Calculated properties

With r2SCAN+rVV10, we obtain for MeSO3H adsorbed on hydroxylated α-Al2O3(0001), with 15.3 bridging OH per nm² (adsorbed as the whole molecule, 0.73 per square nanometre) (remark: at best metastable, as a reacted form is lower in r2SCAN+rVV10) an O-H(surf)···O hydrogen bond length (shortest, H···O) of 2.20 Å and a maximum adsorption-induced S–O bond length change of 0.014 Å.
With r2SCAN+rVV10, we obtain for H2O2 adsorbed on Si0.5Ge0.5(100), with OH on each dimer's Si and H on its Ge, on alternate sides of the row (coverage 0.82 per nm², intact) (remark: one random arrangement of the alloy; at best metastable, as a reacted form is lower in r2SCAN+rVV10) a H-bond distance (shortest), adsorbate O-H donor, H···O acceptor of 1.77 Å, a maximum adsorption-induced O–H bond length change of 0.016 Å and a largest change in d(O–O) from the free to the adsorbed molecule of -0.004 Å.